Calculated properties

formula; case; theory; remark; result
4-layer stack of BN in Ab Ca Ab Bc stacking; stacking sequence read from the bottom up, capital letters denote anions; rev-vdW-DF2; not checked against measurements; "lattice constant (fixed at the lone layer's) 2.509 Å; interlayer binding energy (per interface) 21.15 meV/Å²; electrostatic potential step (vacuum above minus below) 141.3 mV; out-of-plane 2D polarization (positive upward) 1.251 pC/m"
parallel-stacked bilayer MoSe2 along the AbA BcB → AbA CaC sliding path; -4% in-plane biaxial strain, sites labeled bottom to top, uppercase for anions and lowercase for cations; rev-vdW-DF2; not checked against measurements; "lattice constant (fixed at the lone layer's with this strain) 3.162 Å; change in the electrostatic potential step (vacuum above minus below) 75.9 mV; switchable 2D polarization (half the magnitude of the change in the vertical dipole per area) 0.336 pC/m; 2D elastic constant C11 of one layer 157.4 N/m; 2D elastic constant C12 of one layer 31.5 N/m"
parallel-stacked bilayer WSe2 along the AbA BcB → AbA CaC sliding path; +2% in-plane biaxial strain, sites labeled bottom to top, uppercase for anions and lowercase for cations; optB86b-vdW; not checked against measurements; "lattice constant (fixed at the lone layer's with this strain) 3.363 Å; change in the electrostatic potential step (vacuum above minus below) 116.4 mV; switchable 2D polarization (half the magnitude of the change in the vertical dipole per area) 0.515 pC/m; 2D elastic constant C11 of one layer 108.2 N/m; 2D elastic constant C12 of one layer 20.3 N/m"
5-layer stack of WS2 in AbA BcB AbA BcB CaC stacking; stacking sequence read from the bottom up, capital letters denote anions; optB86b-vdW; not checked against measurements; "lattice constant (fixed at the lone layer's) 3.168 Å; interlayer binding energy (per interface) 25.10 meV/Å²; electrostatic potential step (vacuum above minus below) -114.9 mV; out-of-plane 2D polarization (positive upward) -1.017 pC/m"
3L-MoS2 with AbA/CaC/AbA stacking order; stacking sequence read from the bottom up, capital letters denote anions; optB86b-vdW; not checked against measurements; "lattice constant (fixed at the lone layer's) 3.161 Å; interlayer binding energy (per interface) 25.17 meV/Å²; electrostatic potential step (vacuum above minus below) 0.0 mV; out-of-plane 2D polarization (positive upward) 0.000 pC/m"